Computed values

r2SCAN+rVV10 gives BaSe2S (Cc) a formation enthalpy of -1.11 eV per atom. r²SCAN predicts that orthorhombic FeLa2 (Pnma) has a formation enthalpy of 0.20 eV per atom. r2SCAN+rVV10 predicts that tetragonal BiAu2La2 (P4/mbm) has a formation enthalpy of -0.95 eV per atom. r²SCAN predicts that orthorhombic GeB3 (Imma) has a formation enthalpy of -0.01 eV per atom. r²SCAN gives cubic IrAsSe (P213) a formation enthalpy of -0.61 eV per atom. r²SCAN predicts that orthorhombic CrTi2 (Cmcm) has a formation enthalpy of 0.08 eV per atom. r²SCAN predicts that Pd2AuSe3 (P-3m1) has a formation enthalpy of -0.26 eV per atom. r2SCAN+rVV10 predicts that tetragonal BiYb2K2Sb (P4mm) has a formation enthalpy of -0.85 eV per atom. r²SCAN gives orthorhombic Al4Pd2YCa (Amm2) a formation enthalpy of -0.76 eV per atom. r2SCAN+rVV10 gives monoclinic PuSc2Br6 (C2/m) a formation enthalpy of -1.78 eV per atom. r²SCAN predicts that orthorhombic IrNi14Mg (Amm2) has a formation enthalpy of 0.02 eV per atom. r2SCAN+U+rVV10 predicts that triclinic WAgCl6 (P-1) has a formation enthalpy of -0.87 eV per atom. r²SCAN predicts that trigonal PdAgAsO6 (P-31c) has a formation enthalpy of -0.63 eV per atom. r²SCAN predicts that rhombohedral PuNp3Na3S8 (R-3m) has a formation enthalpy of -1.91 eV per atom. r2SCAN+U gives NaMg2VF8 (Cmmm) a formation enthalpy of -3.48 eV per atom. r²SCAN gives Hf3NiIr2ZnGa2 (Amm2) a formation enthalpy of -0.79 eV per atom. r²SCAN gives qatranaite (CaZn2(OH)6·2H2O) a formation enthalpy of -1.40 eV per atom. r2SCAN+rVV10 predicts that triclinic RuNd6Br10 (P-1) has a formation enthalpy of -1.80 eV per atom. r2SCAN+rVV10 gives orthorhombic CdBaRb2P2 (Pmc21) a formation enthalpy of -0.69 eV per atom. r2SCAN+rVV10 gives monoclinic Bi4Au3 (C2/m) a formation enthalpy of 0.02 eV per atom. r2SCAN+rVV10 predicts that Bi2SeI (R-3m) has a formation enthalpy of -0.34 eV per atom. r²SCAN predicts that orthorhombic Ir5Cr2V (Immm) has a formation enthalpy of -0.37 eV per atom. r2SCAN+U predicts that monoclinic PuAgF5 (C2/c) has a formation enthalpy of -3.03 eV per atom. r²SCAN gives rhombohedral Al2GaC (R-3m) a formation enthalpy of -0.02 eV per atom.